First-principles data

r2SCAN+rVV10 gives the reaction O-Hf(MeCp)2(OMe)* + H2O → O-Hf(MeCp)(OH)(OMe)* + MeCpH (co-reactant's ligand exchange; following O-H* + Hf(MeCp)2Me(OMe) → O-Hf(MeCp)2(OMe)* + CH4; the grafted Hf is bonded to one O of the surface) on hydroxylated α-cristobalite SiO2(101) with 4.9 single silanols per nm² (slab model with a 1.63 nm² lateral cell) (remark: this method missed its lab check on barriers; a higher saddle may lie on the way) a ΔE‡ (from the adsorbed state) of 1.17 eV, a transition-state energy relative to the separated reactants of 0.41 eV, an Ea,rev (from adsorbed products) of 0.75 eV and an overall reaction barrier, maximum energy rise from any state to a subsequent state, including product desorption of 1.17 eV.